DFT results

[MACE-MPA-0 (machine-learned potential)] IrMnNiV (Pmmm): Hill-averaged shear modulus G_H = 127.7 GPa, VRH-averaged elastic modulus E = 317.6 GPa, VRH Poisson's ratio = 0.243, polycrystalline P-wave velocity = 5.684 km/s, S-wave velocity of the polycrystalline material = 3.311 km/s, elastic-constant Debye temperature T_D = 468.5 K